Relaxed structures from a DFT study of the reaction O-Ti(NMe2)3* + OH → O-Ti(NMe2)2(OH)* + NMe2 (ligand's substitution by a radical; following O-H* + Ti(NMe2)4 → O-Ti(NMe2)3* + HNMe2; the grafted Ti is bonded to one O of the surface) on hydroxylated anatase TiO2(001), with 4.7 terminal OH per nm²

They can include metastable forms and reference structures, such as a clean host or a free molecule. Learned potentials proposed many of the starting structures, and made any amorphous part.

A slab (C4H24N2O79Ti37), relaxed in r2SCAN+rVV10 with the first 63 atoms held:
146
Lattice="11.3252 0 0 0 11.3252 0 0 0 27.5" pbc="T T F"
H 8.209 0.358 6
H 1.219 0.565 6.51
H 5.074 3.08 6.616
O 7.602 0.597 6.709
H 11.316 2.146 6.725
O 0.296 0.587 6.818
O 3.492 0.589 6.821
H 3.692 1.567 6.768
H 7.426 2.144 6.76
O 11.254 3.138 6.788
O 4.137 3.077 6.883
O 7.269 3.125 6.881
O 0.017 5.879 7.621
O 3.733 5.895 7.627
O 7.56 5.909 7.598
O 11.28 9.149 7.622
O 3.805 9.166 7.598
O 7.571 9.197 7.658
Ti 11.31 4.165 8.206
Ti 3.755 10.856 8.22
Ti 7.536 10.867 8.233
Ti 3.772 4.221 8.28
Ti 7.527 4.213 8.252
Ti 11.322 10.812 8.269
Ti -0.001 7.499 8.414
Ti 3.772 7.538 8.405
Ti 7.549 7.511 8.417
O 9.453 11.131 8.65
O 5.666 11.151 8.643
O 1.91 3.917 8.657
O 9.411 4.004 8.693
O 5.644 4.198 8.778
O 5.663 7.532 8.775
O 9.434 7.519 8.785
O 1.884 7.566 8.78
O 1.871 10.9 8.752
O 3.765 3.738 10.233
O 7.541 3.722 10.218
O 11.323 3.737 10.187
O 7.551 11.246 10.197
O 11.315 11.25 10.237
O 3.781 11.277 10.204
O 3.774 7.502 10.328
O 7.546 7.479 10.333
O 11.324 7.494 10.337
Ti 1.874 3.714 10.639
Ti 9.431 3.734 10.633
Ti 5.655 11.305 10.639
Ti 9.438 11.298 10.65
Ti 5.659 3.75 10.664
Ti 1.887 7.501 10.727
Ti 5.658 7.518 10.728
Ti 9.437 7.51 10.728
Ti 1.89 11.271 10.658
O 1.876 1.839 11.058
O 5.665 1.846 11.06
O 9.434 1.844 11.06
O 1.883 5.615 11.093
O 5.657 5.632 11.125
O 9.435 5.617 11.103
O 1.894 9.389 11.119
O 5.66 9.404 11.093
O 9.427 9.398 11.096
O 5.655 11.299 12.627
O 9.429 11.284 12.608
O 1.887 3.727 12.671
O 5.643 3.73 12.691
O 9.437 3.723 12.684
O 1.878 7.508 12.681
O 5.667 7.521 12.696
O 9.426 7.508 12.694
O 1.892 11.294 12.655
Ti 1.885 9.414 13.038
Ti 5.661 9.419 13.03
Ti 9.43 9.406 13.028
Ti 5.659 1.847 13.109
Ti 9.428 1.836 13.077
Ti 1.893 1.86 13.102
Ti 1.879 5.608 13.104
Ti 5.659 5.598 13.116
Ti 9.431 5.583 13.124
O 3.772 9.426 13.427
O 7.547 9.439 13.427
O 11.32 9.421 13.427
O 0.002 1.827 13.507
O 7.546 1.849 13.521
O 3.771 5.645 13.537
O 3.766 1.833 13.555
O 7.536 5.612 13.558
O 11.321 5.619 13.551
O 9.443 1.418 14.969
O 5.676 1.596 15.049
O 1.89 5.926 15.041
O 1.884 9.383 14.987
O 5.659 9.423 14.98
O 9.435 9.437 14.981
O 1.857 1.7 15.087
O 5.63 5.8 15.112
O 9.442 5.807 15.086
Ti 3.772 9.431 15.344
Ti 7.547 9.414 15.35
Ti 11.319 9.411 15.344
Ti 3.779 1.436 15.54
Ti 7.561 1.381 15.496
Ti 11.319 1.396 15.46
Ti 7.543 6.05 15.538
Ti 0.002 6.079 15.527
Ti 3.774 6.1 15.501
O 3.791 7.773 16.124
O 7.561 7.753 16.1
O 11.292 7.767 16.132
O 0.037 11.054 16.129
O 3.749 11.055 16.141
O 7.532 11.028 16.177
O 10.947 2.569 16.84
O 7.801 2.48 16.868
H 7.649 3.467 16.937
O 3.836 2.472 16.956
H 3.792 3.465 17.023
H 0.024 4.094 17.013
O 3.535 5.033 17
O 7.548 5.036 16.997
O 0.151 5.086 17.027
H 10.003 2.559 17.083
H 2.63 5.08 17.348
H 10.336 5.656 18.43
H 6.753 8.979 18.438
H 5.435 4.164 18.786
Ti 7.834 5.524 18.831
H 8.364 8.329 18.806
H 4.761 7.597 18.949
H 5.993 2.505 18.966
O 9.586 5.852 19.02
C 7.328 8.367 19.148
N 6.767 7.035 19.255
C 5.968 3.484 19.459
N 7.311 3.961 19.725
C 5.385 7.064 19.681
H 4.985 6.057 19.793
H 8.205 2.069 19.91
H 7.305 8.882 20.118
H 5.38 3.397 20.382
C 8.124 3.017 20.458
H 9.125 3.42 20.612
H 5.282 7.579 20.646
H 7.684 2.799 21.439

A slab (C4H24N2O79Ti37), relaxed in r2SCAN+rVV10 with the first 63 atoms held:
146
Lattice="11.3252 0 0 0 11.3252 0 0 0 27.5" pbc="T T F"
H 8.209 0.358 6
H 1.219 0.565 6.51
H 5.074 3.08 6.616
O 7.602 0.597 6.709
H 11.316 2.146 6.725
O 0.296 0.587 6.818
O 3.492 0.589 6.821
H 3.692 1.567 6.768
H 7.426 2.144 6.76
O 11.254 3.138 6.788
O 4.137 3.077 6.883
O 7.269 3.125 6.881
O 0.017 5.879 7.621
O 3.733 5.895 7.627
O 7.56 5.909 7.598
O 11.28 9.149 7.622
O 3.805 9.166 7.598
O 7.571 9.197 7.658
Ti 11.31 4.165 8.206
Ti 3.755 10.856 8.22
Ti 7.536 10.867 8.233
Ti 3.772 4.221 8.28
Ti 7.527 4.213 8.252
Ti 11.322 10.812 8.269
Ti -0.001 7.499 8.414
Ti 3.772 7.538 8.405
Ti 7.549 7.511 8.417
O 9.453 11.131 8.65
O 5.666 11.151 8.643
O 1.91 3.917 8.657
O 9.411 4.004 8.693
O 5.644 4.198 8.778
O 5.663 7.532 8.775
O 9.434 7.519 8.785
O 1.884 7.566 8.78
O 1.871 10.9 8.752
O 3.765 3.738 10.233
O 7.541 3.722 10.218
O 11.323 3.737 10.187
O 7.551 11.246 10.197
O 11.315 11.25 10.237
O 3.781 11.277 10.204
O 3.774 7.502 10.328
O 7.546 7.479 10.333
O 11.324 7.494 10.337
Ti 1.874 3.714 10.639
Ti 9.431 3.734 10.633
Ti 5.655 11.305 10.639
Ti 9.438 11.298 10.65
Ti 5.659 3.75 10.664
Ti 1.887 7.501 10.727
Ti 5.658 7.518 10.728
Ti 9.437 7.51 10.728
Ti 1.89 11.271 10.658
O 1.876 1.839 11.058
O 5.665 1.846 11.06
O 9.434 1.844 11.06
O 1.883 5.615 11.093
O 5.657 5.632 11.125
O 9.435 5.617 11.103
O 1.894 9.389 11.119
O 5.66 9.404 11.093
O 9.427 9.398 11.096
O 5.653 11.294 12.615
O 9.436 11.292 12.628
O 1.876 3.72 12.667
O 5.644 3.72 12.694
O 9.453 3.717 12.683
O 1.885 7.504 12.686
O 5.665 7.523 12.693
O 9.424 7.512 12.685
O 1.886 11.291 12.655
Ti 1.881 9.409 13.037
Ti 5.66 9.415 13.027
Ti 9.428 9.409 13.027
Ti 5.663 1.842 13.089
Ti 1.882 1.865 13.084
Ti 9.433 1.852 13.095
Ti 1.882 5.608 13.122
Ti 5.658 5.6 13.128
Ti 9.436 5.595 13.12
O 3.77 9.398 13.426
O 7.544 9.422 13.425
O 11.318 9.385 13.424
O 0.01 1.793 13.53
O 3.755 1.807 13.525
O 7.549 1.824 13.523
O 7.547 5.585 13.54
O 3.768 5.608 13.557
O 11.324 5.602 13.558
O 5.65 1.556 15.019
O 9.442 1.622 15.047
O 1.881 9.436 14.986
O 5.655 9.499 14.977
O 9.431 9.456 14.98
O 1.885 1.778 15.12
O 1.887 5.92 15.054
O 5.658 5.89 15.065
O 9.432 5.918 15.051
Ti 3.772 9.439 15.338
Ti 7.543 9.444 15.347
Ti 11.317 9.416 15.34
Ti 0.006 1.429 15.496
Ti 3.764 1.443 15.49
Ti 7.544 1.418 15.505
Ti 3.767 6.11 15.53
Ti 7.552 6.098 15.514
Ti 11.323 6.098 15.537
O 3.797 7.812 16.127
O 7.512 7.802 16.109
O 0.01 11.089 16.11
O 3.732 11.103 16.118
O 11.308 7.809 16.154
O 7.561 11.072 16.172
O 7.475 2.497 16.914
O 4.048 2.566 16.934
H 7.521 3.495 16.95
O 11.157 2.508 16.991
H 0.036 4.081 17.019
O 0.005 5.076 16.968
O 3.758 5.135 17.025
O 7.565 5.074 16.969
H 3.759 4.139 17.053
H 4.955 2.522 17.276
H 10.314 2.415 17.455
H 4.825 5.785 18.392
H 8.452 9.06 18.387
Ti 7.303 5.631 18.788
H 10.422 7.627 18.799
H 6.843 8.46 18.837
H 9.681 4.119 18.902
O 5.57 6.025 18.977
C 7.896 8.459 19.122
H 9.016 2.493 19.182
N 8.418 7.109 19.183
C 9.82 7.089 19.543
C 9.08 3.514 19.589
H 10.202 6.07 19.597
N 7.754 4.068 19.742
H 6.75 2.236 19.989
H 7.992 8.959 20.095
C 6.861 3.209 20.488
H 9.617 3.461 20.545
H 9.981 7.566 20.519
H 5.878 3.67 20.577
H 7.247 3.021 21.499

A slab (C4H24N2O79Ti37), relaxed in r2SCAN+rVV10 with the first 63 atoms held:
146
Lattice="11.3252 0 0 0 11.3252 0 0 0 27.5" pbc="T T F"
H 8.209 0.358 6
H 1.219 0.565 6.51
H 5.074 3.08 6.616
O 7.602 0.597 6.709
H 11.316 2.146 6.725
O 0.296 0.587 6.818
O 3.492 0.589 6.821
H 3.692 1.567 6.768
H 7.426 2.144 6.76
O 11.254 3.138 6.788
O 4.137 3.077 6.883
O 7.269 3.125 6.881
O 0.017 5.879 7.621
O 3.733 5.895 7.627
O 7.56 5.909 7.598
O 11.28 9.149 7.622
O 3.805 9.166 7.598
O 7.571 9.197 7.658
Ti 11.31 4.165 8.206
Ti 3.755 10.856 8.22
Ti 7.536 10.867 8.233
Ti 3.772 4.221 8.28
Ti 7.527 4.213 8.252
Ti 11.322 10.812 8.269
Ti -0.001 7.499 8.414
Ti 3.772 7.538 8.405
Ti 7.549 7.511 8.417
O 9.453 11.131 8.65
O 5.666 11.151 8.643
O 1.91 3.917 8.657
O 9.411 4.004 8.693
O 5.644 4.198 8.778
O 5.663 7.532 8.775
O 9.434 7.519 8.785
O 1.884 7.566 8.78
O 1.871 10.9 8.752
O 3.765 3.738 10.233
O 7.541 3.722 10.218
O 11.323 3.737 10.187
O 7.551 11.246 10.197
O 11.315 11.25 10.237
O 3.781 11.277 10.204
O 3.774 7.502 10.328
O 7.546 7.479 10.333
O 11.324 7.494 10.337
Ti 1.874 3.714 10.639
Ti 9.431 3.734 10.633
Ti 5.655 11.305 10.639
Ti 9.438 11.298 10.65
Ti 5.659 3.75 10.664
Ti 1.887 7.501 10.727
Ti 5.658 7.518 10.728
Ti 9.437 7.51 10.728
Ti 1.89 11.271 10.658
O 1.876 1.839 11.058
O 5.665 1.846 11.06
O 9.434 1.844 11.06
O 1.883 5.615 11.093
O 5.657 5.632 11.125
O 9.435 5.617 11.103
O 1.894 9.389 11.119
O 5.66 9.404 11.093
O 9.427 9.398 11.096
O 5.648 11.303 12.631
O 9.428 11.285 12.611
O 1.889 3.718 12.67
O 5.641 3.725 12.691
O 9.438 3.715 12.685
O 1.879 7.502 12.686
O 5.675 7.526 12.688
O 9.426 7.512 12.689
O 1.892 11.289 12.653
Ti 1.88 9.406 13.036
Ti 5.663 9.423 13.027
Ti 9.429 9.405 13.028
Ti 9.427 1.839 13.079
Ti 1.879 1.858 13.092
Ti 5.656 1.862 13.1
Ti 1.884 5.602 13.12
Ti 5.669 5.612 13.125
Ti 9.434 5.588 13.123
O 3.772 9.38 13.425
O 7.545 9.427 13.428
O 11.318 9.397 13.425
O 0.003 1.809 13.507
O 3.761 1.802 13.546
O 7.533 1.829 13.532
O 7.549 5.586 13.547
O 3.776 5.609 13.557
O 11.324 5.594 13.557
O 9.443 1.469 14.982
O 1.887 9.431 14.984
O 5.654 9.483 14.978
O 9.433 9.478 14.983
O 1.862 1.722 15.098
O 5.648 1.709 15.09
O 1.892 5.91 15.051
O 5.667 5.936 15.055
O 9.433 5.905 15.06
Ti 3.772 9.419 15.333
Ti 11.319 9.417 15.344
Ti 7.545 9.459 15.352
Ti 3.779 1.44 15.511
Ti 7.558 1.433 15.51
Ti 11.317 1.401 15.474
Ti 0.004 6.088 15.532
Ti 3.774 6.1 15.518
Ti 7.552 6.114 15.529
O 3.786 7.803 16.135
O 7.542 7.823 16.124
O 11.317 7.799 16.14
O 0.039 11.069 16.139
O 3.738 11.103 16.104
O 7.518 11.084 16.179
O 7.819 2.535 16.877
O 10.977 2.52 16.907
H 7.714 3.528 16.924
O 3.738 2.5 17.035
H 3.776 4.065 17.01
H 11.284 4.085 17.019
O 0.015 5.077 16.976
O 3.804 5.065 16.966
O 7.535 5.094 16.982
H 10.034 2.519 17.156
H 3.139 2.24 17.745
H 9.444 8.202 18.112
H 4.771 5.426 18.445
H 9.844 6.525 18.468
Ti 7.241 5.486 18.843
H 7.296 9.117 18.779
C 9.365 7.419 18.877
O 5.473 5.5 19.121
N 7.978 7.174 19.21
H 7.846 1.992 19.579
C 7.263 8.372 19.588
H 6.347 2.924 19.676
H 10.011 3.186 19.775
N 8.102 4.076 19.769
H 9.941 7.74 19.756
H 6.221 8.141 19.805
H 10.003 4.941 20.011
C 7.368 2.858 20.056
C 9.467 4.02 20.241
H 7.712 8.833 20.478
H 7.321 2.673 21.138
H 9.504 3.869 21.329

A slab (C4H24N2O79Ti37), relaxed in r2SCAN+rVV10 with the first 63 atoms held:
146
Lattice="11.3252 0 0 0 11.3252 0 0 0 30" pbc="T T F"
H 8.209 0.358 6
H 1.219 0.565 6.51
H 5.074 3.08 6.616
O 7.602 0.597 6.709
H 11.316 2.146 6.725
O 0.296 0.587 6.818
O 3.492 0.589 6.821
H 3.692 1.567 6.768
H 7.426 2.144 6.76
O 11.254 3.138 6.788
O 4.137 3.077 6.883
O 7.269 3.125 6.881
O 0.017 5.879 7.621
O 3.733 5.895 7.627
O 7.56 5.909 7.598
O 11.28 9.149 7.622
O 3.805 9.166 7.598
O 7.571 9.197 7.658
Ti 11.31 4.165 8.206
Ti 3.755 10.856 8.22
Ti 7.536 10.867 8.233
Ti 3.772 4.221 8.28
Ti 7.527 4.213 8.252
Ti 11.322 10.812 8.269
Ti -0.001 7.499 8.414
Ti 3.772 7.538 8.405
Ti 7.549 7.511 8.417
O 9.453 11.131 8.65
O 5.666 11.151 8.643
O 1.91 3.917 8.657
O 9.411 4.004 8.693
O 5.644 4.198 8.778
O 5.663 7.532 8.775
O 9.434 7.519 8.785
O 1.884 7.566 8.78
O 1.871 10.9 8.752
O 3.765 3.738 10.233
O 7.541 3.722 10.218
O 11.323 3.737 10.187
O 7.551 11.246 10.197
O 11.315 11.25 10.237
O 3.781 11.277 10.204
O 3.774 7.502 10.328
O 7.546 7.479 10.333
O 11.324 7.494 10.337
Ti 1.874 3.714 10.639
Ti 9.431 3.734 10.633
Ti 5.655 11.305 10.639
Ti 9.438 11.298 10.65
Ti 5.659 3.75 10.664
Ti 1.887 7.501 10.727
Ti 5.658 7.518 10.728
Ti 9.437 7.51 10.728
Ti 1.89 11.271 10.658
O 1.876 1.839 11.058
O 5.665 1.846 11.06
O 9.434 1.844 11.06
O 1.883 5.615 11.093
O 5.657 5.632 11.125
O 9.435 5.617 11.103
O 1.894 9.389 11.119
O 5.66 9.404 11.093
O 9.427 9.398 11.096
O 5.655 11.299 12.627
O 9.428 11.284 12.608
O 1.888 3.727 12.671
O 5.643 3.73 12.691
O 9.438 3.723 12.684
O 1.878 7.508 12.681
O 5.667 7.521 12.696
O 9.427 7.508 12.693
O 1.892 11.294 12.655
Ti 1.885 9.414 13.038
Ti 5.662 9.419 13.03
Ti 9.43 9.406 13.028
Ti 5.659 1.847 13.11
Ti 9.428 1.835 13.077
Ti 1.893 1.86 13.102
Ti 1.878 5.607 13.105
Ti 5.659 5.598 13.117
Ti 9.431 5.583 13.124
O 3.773 9.427 13.427
O 7.547 9.438 13.427
O 11.32 9.421 13.427
O 0.002 1.827 13.507
O 7.546 1.848 13.52
O 3.771 5.645 13.537
O 3.766 1.832 13.556
O 7.537 5.612 13.557
O 11.321 5.619 13.551
O 9.444 1.417 14.968
O 5.677 1.597 15.05
O 1.89 5.923 15.042
O 1.884 9.384 14.987
O 5.659 9.422 14.98
O 9.435 9.436 14.981
O 1.857 1.7 15.086
O 5.631 5.799 15.112
O 9.442 5.809 15.085
Ti 3.772 9.431 15.343
Ti 11.32 9.412 15.343
Ti 7.547 9.414 15.35
Ti 3.78 1.436 15.54
Ti 7.562 1.38 15.495
Ti 11.32 1.396 15.461
Ti 0.002 6.08 15.528
Ti 3.774 6.1 15.501
Ti 7.543 6.05 15.538
O 3.789 7.773 16.123
O 7.561 7.753 16.102
O 11.294 7.767 16.131
O 0.037 11.054 16.129
O 3.749 11.055 16.141
O 7.533 11.028 16.176
O 10.946 2.569 16.841
O 7.803 2.479 16.868
H 7.652 3.464 16.938
O 3.835 2.473 16.955
H 3.792 3.466 17.022
H 0.02 4.095 17.015
O 3.539 5.035 17.003
O 7.548 5.035 16.996
O 0.147 5.087 17.028
H 10.001 2.558 17.083
H 2.637 5.085 17.357
H 10.333 5.667 18.424
H 6.732 8.97 18.436
H 5.453 4.156 18.781
Ti 7.833 5.526 18.83
H 8.343 8.333 18.824
H 4.743 7.574 18.941
H 6.011 2.497 18.961
O 9.583 5.867 19.013
C 7.304 8.363 19.154
N 6.752 7.026 19.255
C 5.986 3.476 19.454
N 7.328 3.956 19.72
C 5.368 7.045 19.674
H 4.974 6.035 19.784
H 8.229 2.065 19.895
H 7.265 8.877 20.124
C 8.147 3.012 20.446
H 5.398 3.388 20.377
H 9.148 3.416 20.598
H 5.257 7.558 20.64
H 7.712 2.79 21.429

A slab (C4H24N2O79Ti37), relaxed in r2SCAN+rVV10 with the first 63 atoms held:
146
Lattice="11.3252 0 0 0 11.3252 0 0 0 30" pbc="T T F"
H 8.209 0.358 6
H 1.219 0.565 6.51
H 5.074 3.08 6.616
O 7.602 0.597 6.709
H 11.316 2.146 6.725
O 0.296 0.587 6.818
O 3.492 0.589 6.821
H 3.692 1.567 6.768
H 7.426 2.144 6.76
O 11.254 3.138 6.788
O 4.137 3.077 6.883
O 7.269 3.125 6.881
O 0.017 5.879 7.621
O 3.733 5.895 7.627
O 7.56 5.909 7.598
O 11.28 9.149 7.622
O 3.805 9.166 7.598
O 7.571 9.197 7.658
Ti 11.31 4.165 8.206
Ti 3.755 10.856 8.22
Ti 7.536 10.867 8.233
Ti 3.772 4.221 8.28
Ti 7.527 4.213 8.252
Ti 11.322 10.812 8.269
Ti -0.001 7.499 8.414
Ti 3.772 7.538 8.405
Ti 7.549 7.511 8.417
O 9.453 11.131 8.65
O 5.666 11.151 8.643
O 1.91 3.917 8.657
O 9.411 4.004 8.693
O 5.644 4.198 8.778
O 5.663 7.532 8.775
O 9.434 7.519 8.785
O 1.884 7.566 8.78
O 1.871 10.9 8.752
O 3.765 3.738 10.233
O 7.541 3.722 10.218
O 11.323 3.737 10.187
O 7.551 11.246 10.197
O 11.315 11.25 10.237
O 3.781 11.277 10.204
O 3.774 7.502 10.328
O 7.546 7.479 10.333
O 11.324 7.494 10.337
Ti 1.874 3.714 10.639
Ti 9.431 3.734 10.633
Ti 5.655 11.305 10.639
Ti 9.438 11.298 10.65
Ti 5.659 3.75 10.664
Ti 1.887 7.501 10.727
Ti 5.658 7.518 10.728
Ti 9.437 7.51 10.728
Ti 1.89 11.271 10.658
O 1.876 1.839 11.058
O 5.665 1.846 11.06
O 9.434 1.844 11.06
O 1.883 5.615 11.093
O 5.657 5.632 11.125
O 9.435 5.617 11.103
O 1.894 9.389 11.119
O 5.66 9.404 11.093
O 9.427 9.398 11.096
O 5.653 11.295 12.617
O 9.436 11.292 12.626
O 1.877 3.72 12.667
O 5.644 3.72 12.694
O 9.453 3.717 12.683
O 1.884 7.504 12.685
O 5.666 7.523 12.693
O 9.425 7.512 12.685
O 1.887 11.292 12.655
Ti 1.882 9.41 13.037
Ti 5.66 9.415 13.027
Ti 9.429 9.409 13.027
Ti 5.664 1.843 13.09
Ti 1.882 1.865 13.083
Ti 9.432 1.851 13.094
Ti 1.882 5.608 13.122
Ti 5.658 5.6 13.129
Ti 9.437 5.594 13.12
O 3.771 9.397 13.425
O 7.545 9.422 13.425
O 11.319 9.386 13.424
O 0.011 1.793 13.528
O 3.755 1.805 13.526
O 7.549 1.824 13.522
O 7.547 5.585 13.541
O 3.769 5.608 13.557
O 11.324 5.602 13.558
O 5.651 1.567 15.023
O 9.443 1.615 15.043
O 1.882 9.436 14.986
O 5.656 9.499 14.977
O 9.432 9.458 14.98
O 1.884 1.781 15.121
O 1.887 5.922 15.053
O 5.658 5.89 15.065
O 9.433 5.916 15.052
Ti 3.772 9.439 15.338
Ti 7.543 9.445 15.347
Ti 11.318 9.418 15.34
Ti 0.006 1.43 15.495
Ti 3.763 1.444 15.49
Ti 7.545 1.419 15.505
Ti 3.767 6.111 15.529
Ti 7.553 6.098 15.515
Ti 11.324 6.099 15.537
O 3.797 7.813 16.127
O 7.514 7.802 16.107
O 0.013 11.09 16.11
O 3.734 11.104 16.116
O 11.308 7.81 16.153
O 7.559 11.073 16.172
O 7.497 2.497 16.917
O 4.036 2.565 16.94
O 11.139 2.513 16.984
H 7.534 3.495 16.953
H 0.036 4.085 17.02
H 3.752 4.137 17.05
O 0.009 5.08 16.971
O 3.754 5.133 17.022
O 7.564 5.076 16.971
H 4.937 2.517 17.293
H 10.28 2.437 17.422
H 4.814 5.768 18.389
H 8.385 9.076 18.39
Ti 7.294 5.629 18.79
H 10.378 7.673 18.768
H 9.692 4.141 18.911
H 6.791 8.452 18.861
O 5.557 6.003 18.979
C 7.847 8.466 19.131
H 9.053 2.509 19.215
N 8.389 7.123 19.182
C 9.797 7.122 19.52
C 9.098 3.538 19.606
H 10.195 6.109 19.561
N 7.764 4.074 19.748
H 6.792 2.228 20.017
H 7.95 8.966 20.103
C 6.882 3.21 20.502
H 9.967 7.597 20.496
H 9.635 3.508 20.564
H 5.89 3.655 20.579
H 7.265 3.045 21.518

A slab (C4H24N2O79Ti37), relaxed in r2SCAN+rVV10 with the first 63 atoms held:
146
Lattice="11.3252 0 0 0 11.3252 0 0 0 30" pbc="T T F"
H 8.209 0.358 6
H 1.219 0.565 6.51
H 5.074 3.08 6.616
O 7.602 0.597 6.709
H 11.316 2.146 6.725
O 0.296 0.587 6.818
O 3.492 0.589 6.821
H 3.692 1.567 6.768
H 7.426 2.144 6.76
O 11.254 3.138 6.788
O 4.137 3.077 6.883
O 7.269 3.125 6.881
O 0.017 5.879 7.621
O 3.733 5.895 7.627
O 7.56 5.909 7.598
O 11.28 9.149 7.622
O 3.805 9.166 7.598
O 7.571 9.197 7.658
Ti 11.31 4.165 8.206
Ti 3.755 10.856 8.22
Ti 7.536 10.867 8.233
Ti 3.772 4.221 8.28
Ti 7.527 4.213 8.252
Ti 11.322 10.812 8.269
Ti -0.001 7.499 8.414
Ti 3.772 7.538 8.405
Ti 7.549 7.511 8.417
O 9.453 11.131 8.65
O 5.666 11.151 8.643
O 1.91 3.917 8.657
O 9.411 4.004 8.693
O 5.644 4.198 8.778
O 5.663 7.532 8.775
O 9.434 7.519 8.785
O 1.884 7.566 8.78
O 1.871 10.9 8.752
O 3.765 3.738 10.233
O 7.541 3.722 10.218
O 11.323 3.737 10.187
O 7.551 11.246 10.197
O 11.315 11.25 10.237
O 3.781 11.277 10.204
O 3.774 7.502 10.328
O 7.546 7.479 10.333
O 11.324 7.494 10.337
Ti 1.874 3.714 10.639
Ti 9.431 3.734 10.633
Ti 5.655 11.305 10.639
Ti 9.438 11.298 10.65
Ti 5.659 3.75 10.664
Ti 1.887 7.501 10.727
Ti 5.658 7.518 10.728
Ti 9.437 7.51 10.728
Ti 1.89 11.271 10.658
O 1.876 1.839 11.058
O 5.665 1.846 11.06
O 9.434 1.844 11.06
O 1.883 5.615 11.093
O 5.657 5.632 11.125
O 9.435 5.617 11.103
O 1.894 9.389 11.119
O 5.66 9.404 11.093
O 9.427 9.398 11.096
O 5.648 11.303 12.631
O 9.427 11.285 12.612
O 1.889 3.719 12.67
O 5.641 3.725 12.691
O 9.439 3.715 12.685
O 1.879 7.502 12.686
O 5.675 7.526 12.688
O 9.426 7.511 12.689
O 1.893 11.289 12.653
Ti 1.881 9.406 13.036
Ti 5.663 9.423 13.027
Ti 9.429 9.405 13.028
Ti 9.427 1.839 13.079
Ti 1.879 1.858 13.092
Ti 5.656 1.862 13.1
Ti 1.884 5.602 13.12
Ti 5.669 5.613 13.125
Ti 9.434 5.588 13.123
O 3.772 9.38 13.424
O 7.545 9.427 13.428
O 11.318 9.397 13.425
O 0.003 1.809 13.507
O 3.761 1.802 13.546
O 7.533 1.828 13.532
O 7.549 5.586 13.547
O 3.776 5.609 13.557
O 11.324 5.594 13.557
O 9.443 1.47 14.982
O 1.887 9.432 14.984
O 5.654 9.483 14.978
O 9.433 9.478 14.983
O 1.862 1.723 15.097
O 5.648 1.709 15.09
O 1.892 5.911 15.051
O 5.667 5.936 15.056
O 9.432 5.905 15.06
Ti 3.772 9.419 15.334
Ti 11.319 9.417 15.344
Ti 7.545 9.459 15.351
Ti 3.779 1.44 15.51
Ti 7.558 1.434 15.509
Ti 11.317 1.401 15.474
Ti 0.004 6.088 15.532
Ti 3.774 6.1 15.518
Ti 7.552 6.115 15.53
O 3.786 7.803 16.136
O 7.542 7.823 16.124
O 11.317 7.799 16.14
O 0.039 11.069 16.139
O 3.738 11.104 16.104
O 7.518 11.084 16.179
O 7.818 2.535 16.877
O 10.978 2.52 16.907
H 7.714 3.528 16.925
O 3.739 2.501 17.035
H 3.775 4.065 17.011
H 11.285 4.084 17.019
O 0.014 5.077 16.975
O 3.804 5.064 16.965
O 7.535 5.095 16.983
H 10.036 2.519 17.158
H 3.148 2.236 17.75
H 9.446 8.2 18.113
H 4.769 5.428 18.443
H 9.844 6.522 18.47
Ti 7.24 5.486 18.844
H 7.295 9.116 18.777
C 9.365 7.417 18.879
O 5.472 5.502 19.118
N 7.978 7.174 19.211
H 7.836 1.992 19.572
C 7.264 8.373 19.588
H 6.34 2.928 19.675
H 10.006 3.182 19.776
N 8.098 4.075 19.769
H 9.941 7.738 19.757
H 6.222 8.142 19.808
H 10 4.936 20.015
C 7.361 2.857 20.053
C 9.462 4.015 20.243
H 7.715 8.836 20.475
H 7.316 2.669 21.134
H 9.497 3.861 21.33
